Computed values

Formula  Symmetry  Method  E_f [eV per atom]
Sr₄Sb₂Se  I4/mmm, No. 139  SCAN  -1.31